Computed values

* GeBi2Te4, substitutional I on the Te site (3-fold site) in a sheet, substituted fraction x = 1/16: PBE (remark: doubtful) electron work function 4.0 eV
* ordered Ga0.25Al0.75As0.5Sb0.25P0.25 [Pm]: PBEsol (remark: doubtful) relative permittivity εr (electronic contribution, averaged over directions) 11.06, n_avg (long-wavelength limit, mean over directions) 3.326
* PbCl2 [Fm-3m], (110) surface, 4.9 Å film: RPBE (remark: doubtful: it includes the strain energy of another functional's geometry) surface energy per unit area 0.0 J/m²
* Sb2STe2 [P1], neutral Te-on-Sb antisite defect (site 3 of 6), 30-atom simulation cell: PBE+D3 calculated energy gap between occupied and unoccupied states 0.000 eV
* 2H-tungsten(IV) telluride: optB88-vdW average volume per atom 27 Å³ per atom
* (1 1 0)-oriented TaMo4 surface [I4/m], 14.9 Å thin film: LDA surface energy per unit area 3.6 J/m²
* M'-type dysprosium orthotantalate: PBEsol (remark: not the ground state) Dy–neighbour distance averaged over the 8 closest atoms 2.362 Å
* GaAlB4N6 [P3m1]: PBE formation energy from the elements -0.7 eV/atom
* Mg2CdZnTe4 [P1], neutral Mg-on-Zn antisite (site 2 of 2), 32-atom cell, from the pure elements: r2SCAN (remark: doubtful: it includes the strain energy of another functional's geometry) defect formation enthalpy ΔHf -1.2 eV
* (10-10)-oriented TiCrC2 surface [R-3m], 3.4 Å thin film: PET-OMat-S (machine-learned potential) surface energy per unit area 2.5 J/m²
* (0 0 1)-oriented rock-salt caesium iodide surface, 15.3 Å thin film: r2SCAN (remark: doubtful: it includes the strain energy of another functional's geometry) surface energy per unit area 0.1 J/m²
* 2H-CuScO2 [P63/mmc], (11-20) surface, 8.0 Å film: rigid-ion Morse (force field) surface energy per unit area 1.2 J/m²
* (11-20)-oriented Ba2PtAuAs2 surface [P-6m2], 6.7 Å thin film: SevenNet-0 (machine-learned potential) surface energy per unit area 0.5 J/m²
* zinc-blende gallium(III) antimonide [F-43m]: PET-OMat-S+D3(BJ) (machine-learned potential) average volume per atom 29 Å³ per atom
* Si6Sn5Ge [Cm]: PET-OMat-S (machine-learned potential) formation energy from the elements 0.1 eV/atom
* 211 MAX phase vanadium aluminium carbide, substitutional Mo on the vanadium site, substituted fraction x = 1/16: PBE substitutional energy 0.6 eV